Crystal  Space group  Case  Functional  Remark  Result
orthorhombic LiSrSb  Pnma, orthorhombic  point defect $\mathrm{Se_{Sb}}$, substituted fraction x = 1/8  PET-OMat-S (machine-learned potential)  -  substitutional energy -0.73 eV
rhombohedral Al$_2$B$_3$As$_5$  R3m, rhombohedral  (11-20) facet, thickness t = 7.2 Å  PBE+D3(BJ)  doubtful: it includes the strain energy of another functional's geometry  surface formation energy 0.92 J m-2